HfTe3 (#11) by DFT (r2SCAN) => share of sunlight that a flat surface absorbs 56 %, plasmonic quality −ε1/ε2 at 633 nm 0.00, reflectance at 633 nm 42 %, transmittance of daylight through a film 10 nm thick 51 %
CaHfRh2 (#225) by DFT (r2SCAN) => share of sunlight that a flat surface absorbs 40 %, plasmonic quality −ε1/ε2 at 633 nm 0.46, reflectance at 633 nm 56 %, transmittance of daylight through a film 10 nm thick 41 %, contrast of the reflectance between polarisations at 633 nm 0 points, ratio of the second-greatest to the greatest of the three principal plasma energies 1
BiThTe (#63) by r2SCAN+rVV10 => share of sunlight that a flat surface absorbs 57 %, plasmonic quality −ε1/ε2 at 633 nm 0.00, reflectance at 633 nm 40 %
ZrBi (#221) by r2SCAN+rVV10 => share of sunlight that a flat surface absorbs 44 %, plasmonic quality −ε1/ε2 at 532 nm 0.00, reflectance at 532 nm 51 %, transmittance of daylight through a film 10 nm thick 21 %
antiperovskite Y3SnC by DFT (r2SCAN) => share of sunlight that a flat surface absorbs 56 %, plasmonic quality −ε1/ε2 at 532 nm 0.00, reflectance at 532 nm 42 %, transmittance of daylight through a film 10 nm thick 32 %, contrast of the reflectance between polarisations at 532 nm 0 points
SrAu2Ga2 (P4/nmm) by DFT (r2SCAN) => share of sunlight that a flat surface absorbs 30 %, plasmonic quality −ε1/ε2 at 250 nm 0.00, reflectance at 250 nm 34 %, transmittance of daylight through a film 10 nm thick 26 %, contrast of the reflectance between polarisations at 250 nm 4 points
In3SbTe2 (#164) by r2SCAN+rVV10 => share of sunlight that a flat surface absorbs 40 %, plasmonic quality −ε1/ε2 at 633 nm 0.00, reflectance at 633 nm 50 %, transmittance of daylight through a film 10 nm thick 16 %, contrast of the reflectance between polarisations at 633 nm 0 points
CaIrN (#131) by r2SCAN+rVV10 => share of sunlight that a flat surface absorbs 37 %, plasmonic quality −ε1/ε2 at 633 nm 0.78, reflectance at 633 nm 59 %